Calculations on CoCs$_{2}$O$_{12}$U$_{3}$ [R$\bar{3}$m] with r²SCAN+U yield a quadrupole coupling size (Co) of 140 MHz and a highest NQR line (Co) of 30.0 MHz.

Calculations on CrFe2Ni6 [Fmmm] with r2SCAN yield a resistivity times mean free path along worst axis of 14.3 ×10⁻¹⁶ Ω m² and a spin polarisation of current of 43 %.